Simulation summary

r2SCAN meta-GGA run on triclinic La7LuSi8O28 [P1] finished: hole effective mass mh* harmonically averaged over directions = 2.532 m_0, highest Γ-point phonon frequency of the simulation cell = 998.3 cm-1, energy of mixing ΔE_mix (reference states: Lu2Si2O7 and La2Si2O7, both in space group P43212) = 9.114 meV per atom